Computed values

the reaction CCHCCHCH(C)O* → CCHCCCH(C)O* + H* on Ru(10-15) by rev-vdW-DF2 => C-H distance in the transition state (breaking bond) 1.57 Å, magnitude of the transition state's imaginary frequency (rigid slab) 861 cm-1, net Bader charge on the adsorbate in the transition state -1.89 e, zero-point correction to the forward barrier -0.20 eV
the reaction HCOOH* → COOH* + H* on Ir(111) precovered with 11.6 F per nm², 1.03 nm² cell by rev-vdW-DF2 => C-H distance in the transition state (breaking bond) 1.20 Å, magnitude of the transition state's imaginary frequency (rigid slab) 73 cm-1, net Bader charge on the adsorbate in the transition state 0.21 e, zero-point correction to the forward barrier -0.07 eV
the reaction cyclo[C(CH2)CHCHCHCH]* → cyclo[C(CH)CHCHCHCH]* + H* on Rh(111) by rev-vdW-DF2 => C-H distance in the transition state (breaking bond) 1.65 Å, magnitude of the transition state's imaginary frequency (rigid slab) 802 cm-1, net Bader charge on the adsorbate in the transition state -0.28 e, zero-point correction to the forward barrier -0.17 eV
the reaction CHNC(CH3)NC* → CNC(CH3)NC* + H* on Co(0001) by rev-vdW-DF2 => C-H distance in the transition state (breaking bond) 1.39 Å, magnitude of the transition state's imaginary frequency (rigid slab) 217 cm-1, net Bader charge on the adsorbate in the transition state -0.89 e, zero-point correction to the forward barrier -0.14 eV
elementary step CH3C(O)2CHC(CH3)O* + * → CH3C(O)2CHC(CH2)O* + H* on Mo(110) by rev-vdW-DF2 => C-H distance in the transition state (breaking bond) 1.43 Å, magnitude of the transition state's imaginary frequency (rigid slab) 879 cm-1, net Bader charge on the adsorbate in the transition state -2.26 e, zero-point correction to the forward barrier -0.12 eV
dissociation of adsorbed CH3C(CH)O into CH3C(C)O* and H* on Al-terminated RuAl(100) by rev-vdW-DF2 (remark: a much lower path may exist) => C-H distance in the transition state (breaking bond) 1.71 Å, magnitude of the transition state's imaginary frequency (rigid slab) 370 cm-1, net Bader charge on the adsorbate in the transition state -2.24 e, zero-point correction to the forward barrier -0.10 eV
decomposition step of surface-bound cyclic CH2CH2CH2CH2CH2CH to cyclic CH2CH2CH2CH2CHCH plus adsorbed H on Cu(111) by rev-vdW-DF2 => C-H distance in the transition state (breaking bond) 1.45 Å, magnitude of the transition state's imaginary frequency (rigid slab) 893 cm-1, net Bader charge on the adsorbate in the transition state -0.14 e, zero-point correction to the forward barrier -0.15 eV